Computed values

At the DFT (r2SCAN) level, the 10 O atoms (those within 4 Å of the defect) at an O vacancy (charge 0; the missing O was bonded to 2 In and 1 Zn; nearest metals In at 1.8 Å, Zn at 2.1 Å, In at 2.5 Å, Ga at 3.1 Å and Ga at 3.6 Å) in amorphous InGaZnO4 of low density (5.24 g/cm³) (remark: not checked against measurements; a learned potential made the glass) shows an average initial-state O 1s core-level binding energy shift relative to the same atoms in the defect-free structure of 0.07 eV.